First-principles data

Calculations on a surface Ta atom (bonded to H and 10 Ta; level with the adsorbate-free surface's top heavy atom; one of 4 alike) beside reacted PH3 (split into P (on Ta) and 3 × H (on Ta)) on clean Ta(110) surface (coverage 0.81 per nm²) with r2SCAN+rVV10 (remark: other products may be lower) yield a bond length d(Ta-H) of 1.95 Å, a shortest Ta–Ta bond of 2.77 Å and a longest Ta–Ta bond length of 3.30 Å. With r2SCAN+rVV10, we obtain for a surface Ta atom (bonded to H and 3 N, and to O of the adsorbate; level with the adsorbate-free surface's top heavy atom; one of 2 alike) beside reacted MeOH (split into CH3O (on Ta) and H (on Ta)) on bare θ-TaN(0001), ending in Ta (coverage 1.12 per nm²) (remark: the surface is metastable, as it has a lower form; other products may be lower) a bond length d(Ta-H) of 2.07 Å, a shortest Ta–N bond of 2.23 Å, a longest Ta–N bond length of 2.25 Å and a r(Ta_surf–O_ads) of 2.26 Å.